First-principles data

With DFT (r2SCAN), we obtain for the 14 Ga atoms in a-InGaZnO (In:Ga:Zn = 3:1:1) (pristine structure from quench run 7) (remark: such values missed their lab check; a learned potential made the glass) a mean absolute ⁷¹Ga quadrupolar coupling constant C_Q over all sites of 18.4 MHz, an average absolute ⁷¹Ga NQCC (C_Q) across the 6 sites bonded to 4 O atoms of 19.2 MHz and an average absolute ⁷¹Ga NQCC (C_Q) across the 8 sites bonded to 5 O atoms of 17.8 MHz. Calculations on the 12 Ga atoms in a-InGaZnO (In:Ga:Zn = 2:1:3) (pristine structure from quench run 7) with HSE06 on r2SCAN geometries (remark: such values missed their lab check; a learned potential made the glass) yield a mean absolute ⁷¹Ga quadrupolar coupling constant C_Q over all sites of 16.7 MHz and an average absolute ⁷¹Ga NQCC (C_Q) across the 11 sites bonded to 4 O atoms of 16.4 MHz. Calculations on the 60 Ga atoms in amorphous In-Ga mixed oxide with a molar In-to-Ga ratio of 1:5 (pristine structure from quench run 3) with DFT (r2SCAN) (remark: such values missed their lab check; a learned potential made the glass) yield a mean absolute ⁷¹Ga quadrupolar coupling constant C_Q over all sites of 17.1 MHz, an average absolute ⁷¹Ga NQCC (C_Q) across the 39 sites bonded to 4 O atoms of 17.0 MHz and an average absolute ⁷¹Ga NQCC (C_Q) across the 20 sites bonded to 5 O atoms of 17.1 MHz.